- intermetallic Ti3Rh2CoAl3 (P-62m): r2SCAN+rVV10 near-Fermi-level density of states (DOS, window half-width ≈ 0.2 eV) 0.490 states/eV per atom, spin polarisation in the vicinity of the Fermi level 11.92 %, maximum local spin moment 0.755 Bohr magnetons
- Ta2Ru3Al (P4/mmm): HSE12s+SOC near-Fermi-level density of states (DOS, window half-width ≈ 0.2 eV) 0.443 states/eV per atom